Simulation summary

## Cu [Fm-3m], cleavage along a (100) plane doped with P at Cu sites, P coverage 3.92 atoms nm⁻² or 1 per 4 primitive 1×1 cells, no net cell charge, cleavage through a 1.79 Å interlayer gap
r2SCAN+rVV10 on r2SCAN geometries results
remark: not checked against measurements
change in the work of rigid separation from the pure host value, per phosphorus atom: -0.84 eV
peak cohesive stress in unrelaxed cleavage, approximated by the stress at r2SCAN's peak-stress opening: 21.9 GPa
peak traction change Δσ_max/σ_max,0 relative to the pure crystal (estimated at the r²SCAN peak opening): -13.1 %